Calculated properties

1. erbium-doped Hf0.5Zr0.5O2 in the polar Pca2_1 phase, Er on 6.25% of cation sites with compensating V_O on 1.56% of O sites, on a (111) polar-phase template at +2% epitaxial strain, in its own energetically favored orientation, one Hf15Zr15Er2O63 quasirandom configuration: r2SCAN+rVV10 mean Er charge state from Bader partitioning, positive for electron loss 2.21 e, mean Hf charge state from Bader partitioning, positive for electron loss 2.73 e, mean Zr charge state from Bader partitioning, positive for electron loss 2.69 e, mean O charge state from Bader partitioning, positive for electron loss -1.36 e